Q: What does r²SCAN+rVV10 give for the reaction Hf* + 2 AlCl3(g) → [2 Al in Hf's place, with 2 Cl adsorbed]* + HfCl4(g) at a top Hf atom (originally bonded to 5 O) on clean amorphous HfO2 surface (cell area 1.19 nm²) (remark: not checked against measurements; one patch of a glass that a learned potential made; the new atom lies far from the old one's site)?
A: The reaction energy ΔE of the surface conversion is -3.94 eV.

Task: estimate the ωB97M-V//r²SCAN+rVV10 result for the reaction Al* + BF3(g) → [1 B in Al's place]* + AlF3(g) at a top Al atom (originally bonded to 3 O) on clean (0001) facet of α-Al2O3 (cell area 1.37 nm²) (remark: not checked against measurements).
Answer: reaction energy ΔE of the surface conversion -0.44 eV